Simulation summary

According to GW (G0W0@PBE), Cs2NaYCl6 [Fm-3m] has a calculated energy band gap of 8.0 eV.
At the DFT (PBE) level, Li2Pt [P6/mmm, #191] shows a density of states within about 0.2 eV of the Fermi energy of 0.237 states/eV per atom and a mean Fermi velocity ⟨v_F⟩ of 8.065 10⁵ m/s.
According to r2SCAN meta-GGA, PbSi3CGe3 [R3m, #160] (P = 6 GPa) has a relative volume variation of -5.965 %.
According to optB88-vdW, SrCaTi2O6 [I-42m, #121] ((001) plane strained biaxially by -1.5%) has a cell volume per atom of 12 Å³/atom.
At the DFT-LDA level, HfTi3Si2Ge2 [Pm, #6] (under uniaxial strain of -2% in the [100] direction) shows a density of states within about 0.2 eV of the Fermi energy of 0.284 states/eV per atom.
At the r2SCAN+D3(BJ) level, W5S6Se4 [Cm] (-1.6% biaxial strain in the (001) plane) shows a cell parameter a of 15.56 Å, a b-axis lattice constant of 3.172 Å, a lattice parameter c of 11.34 Å, a ρ of 8.478 g/cm³, a mean nearest-neighbour distance of 2.431 Å and a shortest W–X distance (X in the first shell) of 2.397 Å.
According to DFT (PBEsol), Fe2Pt3Ni3 [P4mm, #99] has a ΔE_f of -0.1 eV per atom.
At the PBE+D3(BJ) level, VSn3S7Se [P3m1] shows a cell volume per atom of 22 Å³/atom.